crystal & space group & system & method & remark & result \\
\hline
rutile (TiO2) & - & Pd-for-Ti substitution (Pd_Ti), charge -2, spin 1, about D2h symmetry, nucleus: Ti with 6 O at 1.86 to 2.03 Å, 3.53 Å from the atom with the most spin, mean of 4 alike & DD-PBE0 on HSE06 geometries & not checked against measurements & ⁴⁷Ti quadrupolar coupling constant 16.9 MHz \\
ferroelectric orthorhombic HfO2 & - & Ti–N defect pair (Ti_Hf–N_O), charge 0, spin 1/2, on the O site with 3 Hf at a mean 2.10 Å, about C1 symmetry, nucleus: Ti with 1 N at 1.94 Å and 6 O at 2.03 to 2.28 Å, part of the defect, 1.94 Å from the atom with the most spin & PBEsol on HSE06 geometries & not checked against measurements; this charge is never the stable one; the electron may be partly the host's own; the sign means little, as η is near 1 & ⁴⁷Ti quadrupolar coupling constant 31.3 MHz \\
w-AlN & - & Ti–Li defect pair (Ti_Al–Li_Al), charge -2, spin 1/2, about Cs symmetry, nucleus: Ti with 4 N at 1.86 to 2.16 Å, part of the defect and with the most spin & PBEsol on HSE06 geometries & not checked against measurements & ⁴⁷Ti quadrupolar coupling constant 26.4 MHz \\
MgO & Fm-3m & Ga on Mg's site next to Ti on Mg's site, charge 0, spin 1/2, about C2v symmetry, nucleus: Ti with 6 O at 2.05 to 2.34 Å, part of the defect and with the most spin & HSE06 & not checked against measurements; this charge is never the stable one & ⁴⁷Ti quadrupolar coupling constant 30.1 MHz; quadrupole asymmetry parameter 0.11 \\